{"formula": "tetragonal K2NaNbO4", "sg": "#82", "case": "potassium-site rubidium (site 2 of 2), substituted fraction x = 1/10", "xc": "DFT (PBEsol)", "energy of substitution [eV]": -0.10}